First-principles data

| Crystal | Symmetry | System | Theory | Remark | Highest optical phonon frequency at Γ [cm-1] |
|---|---|---|---|---|---|
| In7Sn2 | P-31m, no. 162 | +1.6% biaxial strain in the (11-20) plane | PBEsol | without LO-TO splitting | 96 |
| MnAlF5 | Immm, no. 71 | +2.4% biaxial strain in the (100) plane, other dimensions held | HSE06 | without LO-TO splitting | 651 |
| Nb6Cr | C2/m, no. 12 | - | r2SCAN | without LO-TO splitting | 231 |
| BaMgC2O6 | R-3, no. 148 | - | BLYP | without LO-TO splitting | 1359 |
| ScAl2Ga2N5 | R3m, no. 160 | - | HSE06 | without LO-TO splitting | 812 |
| RbCdP | P6_3/mmc, no. 194 | on the lattice of KCdP | r2SCAN | without LO-TO splitting | 282 |
| Sr3GeN3 | R-3 | - | r2SCAN | without LO-TO splitting | 591 |
| TiAl3 (titanium trialuminide) | Pm-3m, no. 221 | on the lattice of TiRu3 | PBEsol | without LO-TO splitting | 423 |